Computed values

Task: estimate the r2SCAN+rVV10 result for Li2AgAuI4 [I-42m].
Answer: mean Bader basin volume (Li) 4.1 Å³, mean Bader basin volume (Ag) 25.5 Å³, mean Bader basin volume (Au) 29.9 Å³ and mean Bader basin volume (I) 49.5 Å³

Q: What does r2SCAN meta-GGA give for Fe2IrPt [I4/mmm]?
A: The formation energy is -0.27 eV/atom.

Q: What does r2SCAN meta-GGA give for LaZnAsO [R-3m]?
A: The hole mass (in the ab plane) is 0.38 m_e and the hole mass (along c) is 4.4 m_e.

Q: What does r2SCAN+U give for KGdNiO3 [Cmcm]?
A: The field gradient Vzz (K) is 1.51 ×10²¹ V/m², the field gradient's asymmetry (K) is 0.11, the quadrupole coupling size (K) is 2.20 MHz, the highest NQR line (K) is 1.10 MHz, the field gradient Vzz (Gd) is 21.1 ×10²¹ V/m² and the field gradient's asymmetry (Gd) is 0.61.